## NaSrPbNbO$_{6}$ (F-43m, No. 216)
MACE-MPA-0 (machine-learned potential) results
lowest optical phonon at the zone centre (negative if imaginary): -168.2 cm⁻¹

## Sr$_{4}$AuAg$_{3}$ (Pmm2, No. 25)
SevenNet-0 (machine-learned potential) results
lowest optical phonon at the zone centre (negative if imaginary): 29.00 cm⁻¹

## Hf$_{4}$AuAsO$_{2}$ (P-6m2, No. 187)
MACE-MPA-0 (machine-learned potential) results
lowest optical phonon at the zone centre (negative if imaginary): 40.53 cm⁻¹

## carbon dioxide (Pbcn, No. 60), external pressure of 3 GPa
CHGNet 0.3.0+D3(BJ) (machine-learned potential) results
lowest optical phonon at the zone centre (negative if imaginary): 32.40 cm⁻¹

## Ti4InO3 (P63/mmc)
MACE-MPA-0 (machine-learned potential) results
lowest optical phonon at the zone centre (negative if imaginary): 43.97 cm⁻¹

## TiTaIrCo5 (Pmm2)
PET-OMat-S (machine-learned potential) results
lowest optical phonon at the zone centre (negative if imaginary): 117.3 cm⁻¹

## InAlO$_{3}$ (Pm-3m, No. 221)
SevenNet-0 (machine-learned potential) results
lowest optical phonon at the zone centre (negative if imaginary): -128.4 cm⁻¹

## Ta$_{4}$RhAl (I422, No. 97)
HSE06 results
lowest optical phonon at the zone centre (negative if imaginary): 64.68 cm⁻¹

## AuPbSb (F-43m, No. 216)
optB88-vdW results
lowest optical phonon at the zone centre (negative if imaginary): 76.28 cm⁻¹

## SrNi2Ga5 (Immm)
r2SCAN results
lowest optical phonon at the zone centre (negative if imaginary): 50.01 cm⁻¹

## In2Ga2Al3As7 (R3m)
PET-MAD-S 1.6 (machine-learned potential) results
lowest optical phonon at the zone centre (negative if imaginary): 31.75 cm⁻¹

## HfNb3O6 (R-3)
PET-OMat-S (machine-learned potential) results
lowest optical phonon at the zone centre (negative if imaginary): 110.6 cm⁻¹

## MoMnIrGe (F-43m, No. 216)
r2SCAN results
remark: doubtful
lowest optical phonon at the zone centre (negative if imaginary): 162.6 cm⁻¹

## galena (lead sulphide), -0.5% isotropic strain within the (110) plane
AM05 results
lowest optical phonon at the zone centre (negative if imaginary): 84.17 cm⁻¹

## ordered Hg$_{0.6}$Zn$_{0.4}$S (R3m, No. 160)
PET-MAD-S 1.6 (machine-learned potential) results
lowest optical phonon at the zone centre (negative if imaginary): 19.23 cm⁻¹

## SbTaO4 (Cmc21)
SevenNet-l3i5 (machine-learned potential) results
remark: doubtful
lowest optical phonon at the zone centre (negative if imaginary): -73.63 cm⁻¹

## Y3Cu2In3 (P-62m)
SevenNet-l3i5 (machine-learned potential) results
lowest optical phonon at the zone centre (negative if imaginary): 61.92 cm⁻¹

## GaBN$_{2}$ (R3m, No. 160)
optB88-vdW results
lowest optical phonon at the zone centre (negative if imaginary): 258.2 cm⁻¹

## ordered Zr$_{0.5}$Ti$_{0.5}$PtSi (R3m, No. 160)
PBEsol results
lowest optical phonon at the zone centre (negative if imaginary): 87.63 cm⁻¹

## Li2CdIn (F-43m)
r2SCAN results
lowest optical phonon at the zone centre (negative if imaginary): 121.2 cm⁻¹

## ordered AgZnAl$_{0.5}$Ga$_{0.5}$S$_{3}$ (P1, No. 1)
PBEsol results
lowest optical phonon at the zone centre (negative if imaginary): 46.00 cm⁻¹

## BiBr$_{2}$I (C2/m, No. 12)
MACE-MPA-0+D3(BJ) (machine-learned potential) results
lowest optical phonon at the zone centre (negative if imaginary): 29.00 cm⁻¹

## CsRbHg2SbP (P-3m1)
PET-OMat-S (machine-learned potential) results
lowest optical phonon at the zone centre (negative if imaginary): 17.03 cm⁻¹

## C$_{18}$H$_{10}$F$_{3}$NO$_{6}$S$_{4}$ (P-1, No. 2)
rVV10 results
lowest optical phonon at the zone centre (negative if imaginary): 22.23 cm⁻¹